Calculated properties

compound & space group & theory & cell length a [Å] & b lattice parameter [Å] & c-axis lattice parameter [Å] \\
\hline
NaScBi2Sb2 & Amm2 & PBE & 4.370 & 4.572 & 16.96 \\